| compound | space group | measured | functional | result |
|---|---|---|---|---|
| ZnCa | No. 63 | density = 3.23 g/cm³ (CrB type, X-ray density, X-ray diffraction) | r²SCAN | volumetric mass density 3.35 g/cm³; ΔE vs. competing phases -4 meV/atom; cohesive energy (E_coh) 2.03 eV per atom; D(E_F) 0.75 per eV per atom |
| IrKSe2 | No. 164 | - | r²SCAN | volumetric mass density 6.97 g/cm³; ΔE vs. competing phases -17 meV/atom; cohesive energy (E_coh) 4.03 eV per atom |